Computed values

- orthorhombic intermetallic BaCoGa4 (Pmma): r2SCAN meta-GGA gallium 4p occupation number per atom 2.2, Ga 4p-band center vs. EF (occupied states) -3.26 eV
- tetragonal strontium lanthanum rhodium antimonide (Sr2LaRh4Sb3) (P-4m2): r2SCAN meta-GGA lanthanum 5d occupation number per atom 2.4, La 5d-band center vs. EF (occupied states) -2.75 eV, lanthanum 4f occupation number per atom 0.3, La 4f-band center vs. EF (occupied states) -2.03 eV, rhodium 4d occupation number per atom 8.6, Rh 4d-band center vs. EF (occupied states) -2.42 eV
- tetragonal intermetallic Ni4RuGa5 (P4/mmm): r2SCAN meta-GGA nickel 3d occupation number per atom 8.9, Ni 3d-band center vs. EF (occupied states) -2.16 eV, ruthenium 4d occupation number per atom 7.5, Ru 4d-band center vs. EF (occupied states) -2.37 eV, gallium 4s occupation number per atom 1.0, Ga 4s-band center vs. EF (occupied states) -7.84 eV
- cubic francium lithium bismuth bromide (Fr2LiBiBr6) (Fm-3m): r²SCAN+rVV10 bismuth 6s occupation number per atom 2.0, centroid of the occupied Bi 6s PDOS (E_VBM = 0) -9.27 eV, bismuth 6p occupation number per atom 2.0, bromine 4p occupation number per atom 5.6, centroid of the occupied Br 4p PDOS (E_VBM = 0) -1.29 eV
- hexagonal La2O2CN2 (P6_3/mmc): r2SCAN meta-GGA oxygen 2p occupation number per atom 4.7, centroid of the occupied O 2p PDOS (E_VBM = 0) -1.67 eV, nitrogen 2p occupation number per atom 3.9, centroid of the occupied N 2p PDOS (E_VBM = 0) -2.59 eV
- tetragonal aluminum silicide (Al8Si) (I4/mmm): r2SCAN meta-GGA aluminum 3p occupation number per atom 2.0, Al 3p-band center vs. EF (occupied states) -4.71 eV, silicon 3p occupation number per atom 2.6, Si 3p-band center vs. EF (occupied states) -4.44 eV
- monoclinic intermetallic Y3Pt3Al8 (C2/m): r2SCAN meta-GGA yttrium 4d occupation number per atom 2.2, Y 4d-band center vs. EF (occupied states) -2.66 eV, platinum 5d occupation number per atom 9.0, Pt 5d-band center vs. EF (occupied states) -4.13 eV, aluminum 3p occupation number per atom 2.2, Al 3p-band center vs. EF (occupied states) -3.52 eV
- rhombohedral thallium manganese tin chloride (Tl2MnSnCl6) (R-3): r²SCAN+U+rVV10 thallium 6s occupation number per atom 2.0, centroid of the occupied Tl 6s PDOS (E_VBM = 0) -4.00 eV, thallium 6p occupation number per atom 0.7, manganese 3d occupation number per atom 5.2, centroid of the occupied Mn 3d PDOS (E_VBM = 0) -3.41 eV, tin 5s occupation number per atom 1.9
- trigonal intermetallic PdPt7Cu4 (P-3m1): r2SCAN meta-GGA palladium 4d occupation number per atom 9.2, Pd 4d-band center vs. EF (occupied states) -2.60 eV, platinum 5d occupation number per atom 9.0, Pt 5d-band center vs. EF (occupied states) -3.32 eV, copper 3d occupation number per atom 9.8, Cu 3d-band center vs. EF (occupied states) -2.29 eV
- Ba3CeMn2O9 (P-3m1): r²SCAN+U manganese 3d occupation number per atom 4.8, centroid of the occupied Mn 3d PDOS (E_VBM = 0) -3.80 eV, oxygen 2p occupation number per atom 5.0, centroid of the occupied O 2p PDOS (E_VBM = 0) -1.96 eV
- orthorhombic intermetallic BaSrInSn (Amm2): r2SCAN meta-GGA barium 5p occupation number per atom 6.0, Ba 5p-band center vs. EF (occupied states) -13.92 eV, indium 5s occupation number per atom 1.5, In 5s-band center vs. EF (occupied states) -5.06 eV, indium 5p occupation number per atom 2.8, In 5p-band center vs. EF (occupied states) -1.38 eV
- triclinic lithium calcium hafnium chloride (Li2CaHfCl8) (P-1): r²SCAN+rVV10 hafnium 5d occupation number per atom 2.4, chlorine 3p occupation number per atom 5.6, centroid of the occupied Cl 3p PDOS (E_VBM = 0) -1.44 eV